We ran DFT (PBEsol) on Pb_1 on Ir(100) (remark: the same calculation in r2SCAN+rVV10 missed its lab check on metal adatoms) and found that its ΔE_ads from the free atom (negative = exothermic) is -5.519 eV.

We ran G0W0@ωB97X-D3(BJ)//ωB97X-D3(BJ) on gaseous AlH(SMe) (name: hydrido(methanethiolato)aluminium) (remark: not checked against measurements) and found that its electron binding energy of occupied level 1, numbered downward from the highest with degenerate levels taken together is 8.0 eV, its electron binding energy of occupied level 2, numbered downward from the highest with degenerate levels taken together is 9.5 eV, its electron binding energy of occupied level 3, numbered downward from the highest with degenerate levels taken together is 10.4 eV, its electron binding energy of occupied level 4, numbered downward from the highest with degenerate levels taken together is 10.9 eV, its electron binding energy of occupied level 5, numbered downward from the highest with degenerate levels taken together is 12.1 eV and its electron binding energy of occupied level 6, numbered downward from the highest with degenerate levels taken together is 12.4 eV.

When a cadmium atom occupying a silicon lattice site (CdSi) in α-quartz silicon dioxide (space group P3₂21) (charge +2, spin 2, about C2 symmetry, nucleus: O with 2 Si at 1.59 to 1.63 Å, 2.49 Å from the atom with the most spin, mean of 2 alike) is calculated with DD-PBE0 on HSE06 geometries (remark: a lower, rearranged state exists; the ground state is unsure), the ¹⁷O A_iso is -2.40 MHz, the electron–nuclear dipolar coupling constant T for ¹⁷O (A∥ = A_iso + 2T) is -2.15 MHz, the CQ(¹⁷O) is -4.80 MHz and the integrated spin magnetization in the atom's Voronoi volume is 0.042 electrons.

When a Ga atom (bonded to 4 O; 3.75 Å from the defect) at an O vacancy with one H 2.9 Å away (charge -1; as H on metal; the missing O was bonded to 4 Ga; the metals nearest to the vacant site are Ga at 1.4 Å, Ga at 1.5 Å, Ga at 2.4 Å, Ga at 3.5 Å and Ga at 3.8 Å) in amorphous In-Ga oxide (In:Ga = 1:5) is calculated with HSE06 on r2SCAN geometries (remark: such values missed their lab check; a learned potential made the glass; metals trap two of the electrons, and in HSE06 such forms are almost never as stable as charge +1), the ⁷¹Ga quadrupole coupling constant (C_Q) is 33.1 MHz.